crystal	space group	theory	result
VFeTl₂F₆	I4/mmm, No. 139	r²SCAN+U shifted to the HSE06 gap	refractive index at 589 nm (across c) 1.84; refractive index at 589 nm (along c) 1.88
Al(SH)S	Cmc21	r²SCAN+rVV10 shifted to the HSE06 gap	refractive index at 589 nm (along a) 2.23; refractive index at 589 nm (along b) 2.16; refractive index at 589 nm (along c) 2.29
MgAg₄O₆	R3̄m, No. 166	r²SCAN shifted to the HSE06 gap	refractive index at 589 nm (across c) 2.28; refractive index at 589 nm (along c) 1.90
TiCs₂Cl₂F₄	C2/m, No. 12	r²SCAN+rVV10 shifted to the HSE06 gap	refractive index at 589 nm (at 43° from c) 1.63; refractive index at 589 nm (along b) 1.65; refractive index at 589 nm (at 41° from a) 1.77
K3HgNi2F9	P-3m1	r²SCAN+U shifted to the HSE06 gap	refractive index at 589 nm (across c) 1.56; refractive index at 589 nm (along c) 1.57
C₂₀H₁₆Br₂CuN₈S₂	P1̄, No. 2	r²SCAN+rVV10 shifted to the HSE06 gap	refractive index at 589 nm (at 9° from a) 1.64; refractive index at 589 nm (at 39° from c) 2.00; refractive index at 589 nm (at 58° from b) 2.13
NpLaRb₂Se₄	P2/m, No. 10	r²SCAN+rVV10 shifted to the HSE06 gap	refractive index at 589 nm (perpendicular to the ab plane) 2.25; refractive index at 589 nm (along b) 2.60; refractive index at 589 nm (along a) 2.65
CsPbNbS4	P21/m	r²SCAN+rVV10 shifted to the HSE06 gap	refractive index at 589 nm (nearly perpendicular to the ab plane) 2.47; refractive index at 589 nm (along b) 2.53; refractive index at 589 nm (at 4° from a) 2.69
AgFeSi2O6	C2/c	r²SCAN+U shifted to the HSE06 gap	refractive index at 589 nm (at 15° from c) 1.87; refractive index at 589 nm (along b) 1.90; refractive index at 589 nm (at 32° from a) 1.91
C16H14O6Zn	P21	r²SCAN+rVV10 shifted to the HSE06 gap	refractive index at 589 nm (along b) 1.72; refractive index at 589 nm (at 21° from a) 1.79; refractive index at 589 nm (at 28° from c) 2.27
PtAg₃F₇	Cm, No. 8	r²SCAN shifted to the HSE06 gap	refractive index at 589 nm (along b) 1.91; refractive index at 589 nm (at 24° from a) 1.92; refractive index at 589 nm (at 52° from c) 1.99
NbCu₂KS₄	Ama2, No. 40	r²SCAN shifted to the HSE06 gap	refractive index at 589 nm (along a) 2.49; refractive index at 589 nm (along b) 2.50; refractive index at 589 nm (along c) 2.65